{"compound": "F3 O2 Rb2 V1", "space_group": "#62", "method": "DFT-r2SCAN", "ΔE(VB1–VB2) [eV]": 0.00}
{"compound": "Cl3 Cu1 Ga1 I1", "space_group": "#1", "method": "r²SCAN+rVV10", "formation energy per atom [eV/atom]": -1.0}
{"compound": "Mg2 Te3 Zn1", "space_group": "#9", "method": "r²SCAN+rVV10", "rate of change of the band gap with pressure [meV/GPa]": 111, "calculated ∂E_g/∂(ln V) [eV]": -4.71, "calculated a_V (lowest direct gap) [eV]": -4.71, "bulk modulus [GPa]": 42.6}
{"compound": "C5 Ni1 Rh2 Sr4", "space_group": "#12", "method": "DFT-r2SCAN", "mean atoms-in-molecules (AIM) charge on Sr [e]": 1.43, "mean atoms-in-molecules (AIM) charge on Ni [e]": 0.01, "mean atoms-in-molecules (AIM) charge on Rh [e]": -0.57, "mean atoms-in-molecules (AIM) charge on C [e]": -0.92}
{"compound": "Ga1 Rh1 Sc1 Zn1", "space_group": "#216", "method": "DFT-r2SCAN", "L*": 77, "a* (CIELAB colour)": -7, "b*": 14, "CIELAB chroma C*": 15}
{"compound": "Ag1 K2 Np1 O6", "space_group": "#139", "method": "r²SCAN shifted to the HSE06 gap", "remark": "Its Ag is formally divalent, but has no moment here. Opposed spins weren't tried, and may lie lower and have a far wider gap, so this state and its values may be false", "calculated onset energy in excess of the band gap E_g [eV]": 0.07, "lowest photon energy with direct absorption coefficient α_dir ≥ 10 μm⁻¹ [eV]": 2.22, "absorption coefficient at 589 nm from direct transitions [per μm]": 0.59, "ideal solar conversion efficiency of a 0.5 micron thick PV cell without phonon-assisted absorption [%]": 19.7}
{"compound": "PbReO4F", "space_group": "C2/m", "method": "r²SCAN+rVV10 shifted to the HSE06 gap", "static refractive index n(0)": 1.88, "electronic part of the relative permittivity (ε_el)": 3.55, "589 nm refractive index": 1.94, "static electronic birefringence": 0.027, "birefringence at 589 nm": 0.030, "Abbe's number": 24}
{"compound": "Mg4Pd5Pt4", "space_group": "I4/m", "method": "DFT-r2SCAN", "L*": 83, "a* (CIELAB colour)": 0.00, "b*": 4, "CIELAB chroma C*": 4}
{"compound": "ordered LaNi2Ge1.5Si0.5", "space_group": "#115", "method": "DFT-r2SCAN", "mean atoms-in-molecules (AIM) charge on La [e]": 1.54, "mean atoms-in-molecules (AIM) charge on Ni [e]": -0.46, "mean atoms-in-molecules (AIM) charge on Ge [e]": -0.39, "mean atoms-in-molecules (AIM) charge on Si [e]": -0.08}
{"compound": "Mg1 Pt2 Sr2", "space_group": "#71", "method": "DFT-r2SCAN", "mean atoms-in-molecules (AIM) charge on Sr [e]": 1.30, "mean atoms-in-molecules (AIM) charge on Mg [e]": 1.30, "mean atoms-in-molecules (AIM) charge on Pt [e]": -1.95}
{"compound": "Ir4 La2 Nb1 Si3", "space_group": "#115", "method": "DFT-r2SCAN", "shortest Ir–Si bond length [Å]": 2.45, "shortest Nb–Ir bond length [Å]": 2.55, "shortest La–Ir bond length [Å]": 3.20}
{"compound": "Ca1 N1 Sn1 Sr1", "space_group": "#63", "method": "DFT-r2SCAN", "reflectivity for light of wavelength 450 nm [%]": 38, "reflectivity for light of wavelength 550 nm [%]": 42, "reflectivity for light of wavelength 633 nm [%]": 47, "reflectivity for light of wavelength 650 nm [%]": 48}